DFT results

Within r2SCAN, an O atom (bonded to 1 In, 1 Ga and 1 Zn; to 2 In, 1 Ga and 1 Zn without the defect; 2.91 Å from the defect) at interstitial H (charge -1; as H on metal; nearest metals Ga at 1.6 Å, Ga at 2.5 Å, In at 2.7 Å, Ga at 3.2 Å and Ga at 3.8 Å) in reduced-density amorphous InGaZnO4 (ρ = 5.24 g cm⁻³) (remark: not checked against measurements; a learned potential made the glass; usually not the lowest form at this charge; without the cell's charged background, about 0.2 eV higher per unit of positive charge; with the core hole its sign may differ) is found to have an initial-state O 1s binding-energy shift (relative to its element's mean in the defect-free film) of 0.39 eV and an initial-state O 1s binding-energy shift (relative to the same atom without the defect) of -0.13 eV. Within transition-state theory on rev-vdW-DF2//r2SCAN+rVV10, the reaction O-[C4H12NSi]* + MoO2Br2 → O-MoOBr2(O[C4H12NSi])* at a full inhibitor layer of bis(dimethylamino)dimethylsilane (bound by SiMe2(NMe2)2 + H* → SiC4H12N* + C2H7N; 2.1 per nm²) on amorphous SiO2 with 4.1 OH per nm² (1.45 nm² cell, gas at 10 Pa) (remark: not checked against measurements; one patch of a glass that a learned potential made; the product can fall back, so it assumes a further step that takes 1 s; the slab has a lower form; with estimated vibrations) is found to have a log10 of the net rate per site in s⁻¹, ignoring competing reactions (250 °C) of -13.2, a log10 of the net rate per site in s⁻¹, ignoring competing reactions (400 °C) of -13.4 and a log10 of the net rate per site in s⁻¹, ignoring competing reactions (550 °C) of -13.6.